{"formula": "cubic YCd15Se16", "sg": "Im-3m", "xc": "rVV10", "density of electronic states g(E) within roughly 0.4 eV on either side of the Fermi level [states/eV per atom]": 0.072}